DFT results

| Compound | Space group | Functional | Mean density of states in a window of roughly ±0.2 eV centred on EF [states/eV per atom] | Average Fermi velocity [10⁵ m/s] |
|---|---|---|---|---|
| LuYOsMg | F-43m | PBE | 0.629 | 4.321 |